- vacancy-compensated, anion-doped Pca2₁ Hf0.5Zr0.5O2 with N on 3.12% of anion sites and 1.56% of O sites empty, (111)-oriented film at 0% epitaxial strain, biaxial, one Hf16Zr16O61N2 special quasirandom structure, uniform switching through the Pbcm phase, oxygen ions passing through the cation planes: r²SCAN+rVV10 (remark: this method missed its lab check; real films switch at far lower fields) intrinsic coercive field from the path's steepest slope (forward) 18.2 MV/cm, intrinsic coercive field from the path's steepest slope (backward) 17.1 MV/cm
- gaseous AgCl(N2), name: chloro(dinitrogen)silver: G0W0@ωB97X-D3(BJ)//ωB97X-D3(BJ) (remark: not checked against measurements) binding energy of occupied level 1 (counted from the highest, with levels of like energy grouped) 9.8 eV, binding energy of occupied level 2 (counted from the highest, with levels of like energy grouped) 10.2 eV, binding energy of occupied level 3 (counted from the highest, with levels of like energy grouped) 13.0 eV, binding energy of occupied level 4 (counted from the highest, with levels of like energy grouped) 13.1 eV, binding energy of occupied level 5 (counted from the highest, with levels of like energy grouped) 17.9 eV, binding energy of occupied level 6 (counted from the highest, with levels of like energy grouped) 18.6 eV
- zinc-blende GaSb [No. 216], (Te_{Sb} + Si_{Sb}) complex, charge 0, Cs symmetry, local vibrational mode: the highest of 3: PBEsol at r²SCAN's lattice harmonic wavenumber (64-site cell, one k-point) 351 cm-1
- F-decorated Σ11 (113)[1-10] STGB of FCC Al, substitutional at Al site, 1.08 solute atoms/nm²: r2SCAN meta-GGA shortest F-Al distance 1.81 Å, expansion normal to the boundary, relative to the clean one 0.02 Å
- amorphous In-Zn oxide (In:Zn = 1:3), O atom (bonded to 1 In and 3 Zn at 1.95 to 2.09 Å), defect-free, quenched sample 7: r²SCAN with semicore states (remark: such values missed their lab check; a learned potential made the glass) quadrupole coupling C_Q of ¹⁷O 2.16 MHz
- an antiparallel bilayer of H-WTe2 on PtS2 sliding from AbC AcA to AbC BaB stacking, sites lettered from the bottom, anions in capitals, strained to a common lattice: optB86b-vdW (remark: not checked against measurements; sensitive to the choice of valence shells) interlayer binding energy (in AbC AcA stacking) 25.76 meV/Å², sliding barrier (out of AbC AcA stacking) 38.11 meV per unit cell, sliding barrier per area (out of AbC AcA stacking) 3.521 meV/Å², sliding barrier (out of AbC BaB stacking) 13.99 meV per unit cell, peak interlayer shear stress (out of AbC AcA stacking) 800 MPa
- reaction TaO(OH)2-OTaO(OH)2 + CH3COOH (aq, Ta-O cleavage, Ta2O5 cluster model), 3 extra explicit H2O, [etchant] = 1 M, incoming ligand coordinates to the metal first: ωB97M-V/SMD//B3LYP-D4 (remark: this method missed its lab check; includes the metal's uptake of water; the metal may hold too few waters; forms with a further bridge, which can be much lower, were left out) Gibbs energy of the reactant complex relative to the separated reactants (25 °C) -74.7 kJ/mol, Gibbs energy of the third intermediate relative to the separated reactants (with the bond whole and a new group other than water on the metal, 25 °C) -56.7 kJ/mol
- 4H-SiC [No. 186], point defect Ag_{Si}, 4H polytype, charge -2, spin 1/2, on the hexagonal site of Si, about C1 symmetry, nucleus: Si with 4 C at 1.81 to 1.90 Å, 1.81 Å from the atom with the most spin, mean of 2 alike: PBEsol on HSE06 geometries (remark: the isotropic part lacks core polarization) isotropic ²⁹Si hyperfine coupling a 11.1 MHz, axial ²⁹Si hyperfine coupling b (A∥ = a + 2b) 0.15 MHz
- TaF5 adsorbed on an aluminum-terminated Al3Ta(110) slab precovered with 15.1 fluorine atoms per nm², supercell area of 1.4 nm²: optB88-vdW//rev-vdW-DF2 (remark: the same calculation in rev-vdW-DF2 missed its lab check on clean surfaces; the surface itself rearranges; the layer rearranges into a lower form than its reference; an adsorbed state may be short-lived; the layer has a lower arrangement that the search missed; the search may have missed a lower arrangement of the layer; may include a further rebuilding of the surface; it binds differently on the clean surface) change in adsorption energy from the clean surface (positive if weaker) 1.91 eV
- O penetration TS at ZrSi2(021) (Si-terminated), axes c < a < b, 1.6 O atoms/nm², between its most stable site on the surface and that up to 2.58 Å deep: rev-vdW-DF2 height of O above the clean surface's top atoms -2.56 Å, distance from O to the nearest Si 1.68 Å, distance from O to the nearest Zr 2.07 Å, Bader charge of O -1.58 e
- bare Mo(110), band of the antisymmetric deformation of CH3 bonded to Al (2 modes per cell) at the reacting site after the step AlMe2(OiPr) → AlMe(OiPr)* + Me*, 1.1 nm² cell: r²SCAN+rVV10 (remark: not checked against measurements; the product may have lower forms) infrared intensity (per cell, field normal to the surface) 0.3 km/mol
- pristine AlN(10-10), ordered monolayer of the thiol C10H5F17S (R-SH → RS* + H*, R = 1H,1H,2H,2H-perfluorodecyl, H* on a surface anion), 2.16 molecules per square nanometre, with 1 in the computational cell: rev-vdW-DF2 (remark: this kind of calculation missed its lab check) monolayer thickness (from the uncoated surface's top atom to the molecules', not counting H) 9.6 Å
- O2 adsorbed on Al-terminated NiAl(100): rev-vdW-DF2 (remark: some starts fell apart, so it may be short-lived) zero-point energy change on adsorption 0.04 eV, net Bader charge on the adsorbate -1.61 e, work function change on adsorption (one adsorbate per 1.0 nm²) 0.58 eV, highest harmonic wavenumber of the adsorbate 806 cm-1
- clean GaN(10-10) surface, C atom (bonded to 3 H and C; one of 3 alike) of intact adsorbed AlEt3, surface concentration Γ = 1.01 nm⁻²: PBEsol ΔSCF on r²SCAN+rVV10 geometries (remark: its lab check passed, but had no case like this; at best metastable, as a reacted form is lower) core-level C 1s binding energy (from the vacuum level of the adsorbate-free surface, calibrated to one measured line) 289.89 eV
- bare monoclinic HfO2(001), surface Hf atom (bonded to 4 O, and to O and F of the adsorbate; 0.8 Å below the adsorbate-free surface's top heavy atom) beside intact adsorbed hexafluoroacetylacetone (enol), coverage 0.95 per nm²: PBEsol ΔSCF on r²SCAN+rVV10 geometries (remark: its lab check passed, but had no case like this; the surface is metastable, as it has a lower form; its calibration, in a metal, may not carry over; at best metastable, as a reacted form is lower; a bond of the surface opens; less sure for a transition metal in a compound) core-level Hf 4f7/2 binding energy (from the vacuum level of the adsorbate-free surface, calibrated to one measured line) 22.07 eV
- HfSi2 [Cmcm], free-standing 0.82 nm diameter [001] nanowire, 12 atoms per repeat, as Hf4Si8: r2SCAN meta-GGA (remark: not checked against measurements; magnetic here, unlike the bulk, perhaps spuriously) excess energy over the bulk crystal (0 K) 1.027 eV/atom, excess energy per nominal surface area (0 K) 2.10 J/m²
- Pca2_1 Hf0.5Zr0.5O2 (001) slab in vacuum (6 cation layers), c as polar axis, alternating Hf and Zr planes, 1×2 cell, positive face terminated by 2 OH⁻ and negative face by 2 H⁺, 1 Mg for Hf with 1 O vacancy per cell of 53 Å², dopants in the outermost cation layer on the negative side: r²SCAN on r²SCAN+rVV10 geometries (remark: the same calculation in r2SCAN+rVV10 missed its lab check; includes a lasting rearrangement of the host; the doped film is only metastable with the dopants in the middle; includes a rearrangement of a face with the dopants in the middle) segregation energy from the film's middle (negative if favorable) -1.017 eV per Mg
- clean β-Si3N4(0001) slab, band of the C-H stretch of CH3 bonded to N (the higher in wavenumber of 2 such; one mode per cell) at the reacting site after the step SiMe3(NMe2) → SiMe3* + NMe2*, 1.5 nm² surface cell: rev-vdW-DF2 (remark: such values missed their lab check in r2SCAN+rVV10; the product may have lower forms) harmonic wavenumber 2955 cm-1
- the aqueous cleavage of the Ge-O bond of Ge(OH)3-OSiH3 (a cluster model of SiGe's oxide) by H3PO4, 6 further explicit waters, etchant at 1 mol/L, associative path: ωB97M-V/C-PCM//B3LYP-D4 (remark: this method missed its lab check; the change with temperature is unreliable) log10 of the Eyring rate per bond in s⁻¹ (80 °C, 1 mol/L of etchant) 1.6, log10 of the Eyring rate per bond in s⁻¹ (160 °C, 1 mol/L of etchant) 1.5
- anatase TiO2 [No. 141], (Y_{Ti} + N_{O}) complex, charge -1, spin 1/2, about C2v symmetry, nucleus: Ti with 5 O at 1.92 to 1.99 Å and 1 N at 1.97 Å, 1.97 Å from the atom with the most spin, mean of 2 alike: HSE06 hybrid DFT (remark: this charge is never the stable one) principal ⁴⁷Ti hyperfine value (smallest in size) 4.18 MHz, principal ⁴⁷Ti hyperfine value (middle in size) 4.97 MHz, principal ⁴⁷Ti hyperfine value (largest in size) 5.28 MHz, core-polarization part of the isotropic ⁴⁷Ti hyperfine coupling -1.62 MHz
- amorphous In-Ga-Zn oxide (In:Ga:Zn = 1:3:2), Zn atom (bonded to 5 O; 3.53 Å from the defect) at an O vacancy (charge 0; the missing O was bonded to 2 Ga and 1 Zn; nearest metals Ga at 1.5 Å, Ga at 1.6 Å, Zn at 1.9 Å, Ga at 3.5 Å and Zn at 3.5 Å): LAK on r²SCAN geometries (remark: such values missed their lab check; a learned potential made the glass) quadrupole coupling C_Q of ⁶⁷Zn -24.8 MHz
- α-cristobalite SiO2(101) surface with 4.9 single silanol groups per nm², band of the bend of CH bonded to two C and Ir (mixed with the Si-O stretch of OH bonded to Si; the 3rd highest in wavenumber of 5 such; one mode per cell) at the reacting site after the step O-H* + Ir(MeCp)(chd) → O-Ir(chd)* + MeCpH (chd = 1,3-cyclohexadiene), 1.6 nm² surface cell: r²SCAN+rVV10 (remark: such values missed their lab check in r2SCAN+rVV10; the product may have lower forms) harmonic wavenumber 978 cm-1
- In-site-doped InSb (F-43m) with 9.0×10²⁰ Mg atoms per cm³ (6.25% of that sublattice), periodic dopant array, charge state q = 0, cell fixed to the undoped r2SCAN+rVV10 lattice, no SOC: TASK on r²SCAN geometries (remark: the same calculation in HSE06 missed its lab check) rise of the absorption edge 0.792 eV, optical effective mass of the holes 0.408 m_e, unscreened plasma energy 1.74 eV
- surface reaction O2(a) → 2 O(a) on rhodium (211) precovered with 1.7 hfac per square nanometre, 1.78 nm² cell, hfac: hexafluoroacetylacetonate: harmonic transition-state theory on RPBE//rev-vdW-DF2 (remark: the layer has a lower arrangement that the search missed; the search may have missed a lower arrangement of the layer) log10 of the forward rate constant in s⁻¹ (200 °C) 10.8, log10 of the forward rate constant in s⁻¹ (300 °C) 11.2, log10 of the forward rate constant in s⁻¹ (400 °C) 11.5, log10 of the backward rate constant in s⁻¹ (300 °C, per site at unit coverages) -12.2
- Si(111), with one CH3 on each top Si atom, F atom (bonded to Si of the surface) of reacted ClF3 (split into ClF (with no bond to the surface), CH3F (with CH3 from the slab, with no bond to the surface) and F (on Si)), coverage 0.87 per nm²: PBEsol ΔSCF on r²SCAN+rVV10 geometries (remark: other products may be lower) core-level F 1s binding energy (from the vacuum level of the adsorbate-free surface, calibrated to one measured line) 689.49 eV
- HfC [No. 225], (100) cleavage, interlayer spacing 2.32 Å at the cut, mixed Hf/C termination on both faces: r2SCAN meta-GGA traction (at a rigid opening of 1.4 Å) 12.5 GPa, traction (at a rigid opening of 1.9 Å) 6.01 GPa, traction (at a rigid opening of 2.6 Å) 2.15 GPa, traction (at a rigid opening of 3.6 Å) 0.51 GPa
- heavily Bi-doped Si3Ge (P-4m2) with 1.04% substitution on the Si sublattice (3.8×10²⁰ cm⁻³), ordered alloy, neutral dopant supercell, mm2 site bonded to 2 Si and 2 Ge, cell not relaxed after doping (undoped r2SCAN lattice), no spin-orbit: TASK on r²SCAN geometries (remark: the same calculation in HSE06 missed its lab check; another form is close in energy, and other methods may prefer it) optical effective mass along c (undoped host with as many electrons in rigid bands) 0.345 m_e, optical effective mass perpendicular to c (undoped host with as many electrons in rigid bands) 0.496 m_e
- SnO2 model cluster Sn(OH)F2-OSn(OH)3 at the second transition state of its tin–oxygen bond scission by HCl in aqueous medium, 3 further explicit waters, etchant at 1 mol/L, its parts already together, a path on which the metal first binds the new group; at this point: Sn-O breaks: ωB97M-V/SMD//B3LYP-D4 Sn-O Wiberg bond order (bond to the leaving group) 0.05, intrinsic atomic orbital charge on the central Sn 1.91 e, intrinsic atomic orbital charge on the leaving O -0.93 e
- adsorbate-free (111) surface of CoSi2 with Si/Co/Si as its top three atomic layers, O atom (bonded to H and C, and to Si of the surface) of intact adsorbed tBuOH, surface concentration Γ = 0.91 nm⁻²: r²SCAN on r²SCAN+rVV10 geometries Bader charge of O (ground state) -1.32 e, Bader charge of O (with the core hole, counting its charge) -0.90 e, adsorbate's gain of Bader electrons with the core hole (which overstates the charge transfer) 0.40
- HfN [No. 225], vanadium diffusing by the vacancy mechanism, substitutional on the Hf site, paired with V_Hf: RPBE on r²SCAN geometries (remark: not checked against measurements) solute-vacancy binding energy (positive if they attract) 0.11 eV
- cleavage of Si–P in SiF3–PH2 by OH⁻ (aq.), phosphorus-doped Si cluster model, 3 extra explicit H2O, [etchant] = 1 M, associative pathway: r²SCAN-D4/SMD//B3LYP-D4 (remark: this method missed its lab check; no saddle was found, so a constrained structure stands in for it) Gibbs energy of the first transition state relative to the separated reactants (Si-O forms and H transfer, 25 °C) 35.2 kJ/mol
- Al2SiO5-covered GaN(0001), Al atom (bonded to 4 O at 1.73 to 1.84 Å and 1 F at 2.10 Å; bonded to the added F; 2.8 Å into the amorphous Al2SiO5 from the interface at the Ga face (0001) of GaN) at a Ga dangling bond (backed by three N) with added F (charge 0; 0.2 Å into the GaN from the interface at the Ga face (0001) of GaN) in a stack: r²SCAN ΔSCF on HSE06 geometries (remark: atoms' shifts narrowly missed their lab check; one small model of the interface; the frozen core made Al's shifts 12% off in test molecules) core-level Al 2p binding-energy shift (relative to the same atom without the defect) 0.09 eV